First-principles data

We ran r²SCAN with half a core hole on an O atom (neighbours Zn at 1.82 Å (which has 3 O), Ga at 1.88 Å (4 O), Zn at 1.90 Å (4 O); 2.99 Å from the defect) at an O vacancy (charge 0; the missing O was bonded to 2 Ga and 1 Zn; nearest metals Ga at 1.6 Å, Ga at 1.7 Å, Zn at 2.6 Å, Ga at 3.3 Å and Zn at 3.5 Å) in amorphous InGaZnO4 of low density (5.24 g/cm³) (1 eV broadening, energy scale calibrated to ZnO's measured peak) (remark: such values missed their lab check; a learned potential made the glass) and found that its O K-edge onset energy (σ = 0.25 Mb) is 531.38 eV, its O K-edge XAS centroid (528–548 eV) is 539.12 eV, its E_peak (O K-edge XAS, peak 1 of 4) is 532.0 eV, its O K-edge absorption peak energy (2nd of 4 peaks) is 535.3 eV, its O K-edge XANES peak position (peak 3 of 4) is 537.1 eV and its position of the 4th of 4 absorption peaks at the O K edge is 543.5 eV.
When an O atom (neighbours Ga at 2.05 Å (which has 5 O), Zn at 2.05 Å (4 O), In at 2.11 Å (5 O), In at 2.12 Å (5 O)) in amorphous 3:1:1 indium-gallium-zinc oxide (non-defective cell, melt-quench realization 3, spectrum broadened by 1 eV, photon energies calibrated using the experimental ZnO peak) is calculated with LAK with a full core hole on r²SCAN geometries (remark: such values missed their lab check; a learned potential made the glass), the O K-edge onset energy (σ = 0.25 Mb) is 532.04 eV, the O K-edge XAS centroid (528–548 eV) is 538.43 eV, the E_peak (O K-edge XAS, peak 1 of 3) is 534.5 eV, the O K-edge absorption peak energy (2nd of 3 peaks) is 538.7 eV and the O K-edge XANES peak position (peak 3 of 3) is 544.7 eV.